Computed values

Q: What does PBEsol give for SnGeSi₄ (space group No. 44)?
A: The elastic Debye temperature is 428.6 K.

Task: estimate the PBEsol result for Ta₂NbN₃ (space group No. 38).
Answer: elastic Debye temperature 655.9 K

Q: What does SevenNet-0 (machine-learned potential) give for Cd₈SeS₃Te₄ (space group No. 156)?
A: The elastic Debye temperature is 146.1 K.

Task: estimate the PBEsol result for HgZrS₃ (space group No. 167).
Answer: elastic Debye temperature 255.9 K

Q: What does MACE-MPA-0 (machine-learned potential) give for TiInO₃ (space group No. 161)?
A: The elastic Debye temperature is 429.6 K.

Q: What does PBE give for Sc₄O₃Se₃ (space group No. 155)?
A: The elastic Debye temperature is 384.1 K.

Q: What does PBEsol+D3(BJ) give for ZnCdS₂ (space group No. 115)?
A: The elastic Debye temperature is 249.4 K.

Q: What does PET-OMat-S (machine-learned potential) give for Ga₄AlAs₅ (space group No. 160)?
A: The elastic Debye temperature is 328.1 K.

Task: estimate the SevenNet-0 (machine-learned potential) result for ScIn₂GaO₆ (space group No. 146).
Answer: elastic Debye temperature 461.6 K

Q: What does GFN1-xTB (tight binding) give for zinc-blende SnGe?
A: The elastic Debye temperature is 218.9 K.

Q: What does PBEsol give for HfTiGe₂Si₂ (space group No. 22)?
A: The elastic Debye temperature is 480.2 K.

Q: What does PET-OMat-S (machine-learned potential) give for In₂AlN₃ (space group No. 8)?
A: The elastic Debye temperature is 475.0 K.